Calculated properties

At the DFT (r2SCAN) level, F on Te's site next to a vacancy of Cd in zinc-blende CdTe in F-43m (charge -1, Cs symmetry) shows a mean F–Cd distance over 2 neighbors of the defect F atom in a 64-site cell with one k-point of 2.208 Å and a net integrated spin magnetization of 0 Bohr magnetons.